First-principles data

Within RPA (VASP), oxygen on Al(111) at +6% strain is found to have an O adsorption energy at 1/4 ML coverage of -4.38 eV.
O_ads on Ir(111) covered with one monolayer of Li was studied in PET-MAD (a learned potential), where its O adsorption energy at 1/4 ML coverage equals -4.93 eV, its oxygen adsorption energy for the coverage step from 1/4 to 1/2 ML equals -4.57 eV, its E_ads(O) from 1/2 to 1 ML equals 3.35 eV and its surface-normal vibrational wavenumber of O at 1/4 ML equals 195 cm⁻¹.
Within PET-MAD (a learned potential), oxygen on a monolayer of Os on Rh on Os(0001) is found to have an O adsorption energy at 1/4 ML coverage of -3.97 eV, an oxygen adsorption energy for the coverage step from 1/4 to 1/2 ML of -3.35 eV, an E_ads(O) from 1/2 to 1 ML of -2.76 eV and a surface-normal vibrational wavenumber of O at 1/4 ML of 510 cm⁻¹.
oxygen chemisorbed on a one-atom-thick vanadium overlayer on the (110) face of tungsten was studied in HSE06 (our DFT code), where its O adsorption energy at 1/4 ML coverage equals -5.90 eV, its oxygen adsorption energy for the coverage step from 1/4 to 1/2 ML equals -4.86 eV, its E_ads(O) from 1/2 to 1 ML equals -3.92 eV and its adsorbate-induced work function change at 1/4 ML equals -0.18 eV.
Within BEEF-vdW (VASP), O on Pd(111) under -1.5% strain is found to have an O adsorption energy at 1/4 ML coverage of -1.01 eV and an adsorbate-induced work function change at 1/4 ML of 0.60 eV.
oxygen chemisorbed on a one-atom-thick aluminum overlayer on copper on the (111) face of platinum at -0.5 percent strain was studied in PET-MAD (a learned potential), where its O adsorption energy at 1/4 ML coverage equals -5.23 eV, its oxygen adsorption energy for the coverage step from 1/4 to 1/2 ML equals -5.60 eV, its E_ads(O) from 1/2 to 1 ML equals -6.32 eV and its surface-normal vibrational wavenumber of O at 1/4 ML equals 447 cm⁻¹.
Within r²SCAN (our DFT code, free layers: 2, k points: 12, layers: 4, spin orbit: False), oxygen on W(110) at -4.9% strain is found to have an O adsorption energy at 1/4 ML coverage of -4.17 eV and an oxygen adsorption energy for the coverage step from 1/4 to 1/2 ML of -4.08 eV.
oxygen on a monolayer of Re on Ru on Pt(111) at +1.5% strain was studied in the mean of r²SCAN and BEEF-vdW, where its O adsorption energy at 1/4 ML coverage equals -3.70 eV, its oxygen adsorption energy for the coverage step from 1/4 to 1/2 ML equals -3.61 eV and its surface–subsurface layer swap energy with adsorbed O equals 0.042 eV per atom.
oxygen on a monolayer of Pt on Ag(111) at +3% strain was studied in the mean of r²SCAN and BEEF-vdW, where its O adsorption energy at 1/4 ML coverage equals -1.89 eV, its oxygen adsorption energy for the coverage step from 1/4 to 1/2 ML equals -1.20 eV, its E_ads(O) from 1/2 to 1 ML equals 0.386 eV, its adsorbate-induced work function change at 1/4 ML equals -0.10 eV, its surface-normal vibrational wavenumber of O at 1/4 ML equals 301 cm⁻¹ and its surface–subsurface layer swap energy with adsorbed O equals 0.36 eV per atom.
oxygen on Re(0001) at +1.5% strain was studied in the mean of r²SCAN and BEEF-vdW, where its O adsorption energy at 1/4 ML coverage equals -3.66 eV, its oxygen adsorption energy for the coverage step from 1/4 to 1/2 ML equals -3.52 eV, its E_ads(O) from 1/2 to 1 ML equals -3.06 eV, its adsorbate-induced work function change at 1/4 ML equals 0.10 eV, its surface-normal vibrational wavenumber of O at 1/4 ML equals 525 cm⁻¹ and its surface–subsurface layer swap energy with adsorbed O equals 0.00 eV per atom.
the O-covered Re–Ir–Re(0001) surface under a strain of +6% was studied in the mean of r²SCAN and BEEF-vdW, where its O adsorption energy at 1/4 ML coverage equals -3.88 eV, its oxygen adsorption energy for the coverage step from 1/4 to 1/2 ML equals -3.63 eV, its E_ads(O) from 1/2 to 1 ML equals -3.31 eV, its adsorbate-induced work function change at 1/4 ML equals 0.02 eV, its surface-normal vibrational wavenumber of O at 1/4 ML equals 470 cm⁻¹ and its surface–subsurface layer swap energy with adsorbed O equals 0.42 eV per atom.
Within r²SCAN (our DFT code, four layers), O on Ru(0001) under -2% strain is found to have an O adsorption energy at 1/4 ML coverage of -2.89 eV, an oxygen adsorption energy for the coverage step from 1/4 to 1/2 ML of -2.31 eV, an E_ads(O) from 1/2 to 1 ML of -1.65 eV and an adsorbate-induced work function change at 1/4 ML of 0.18 eV.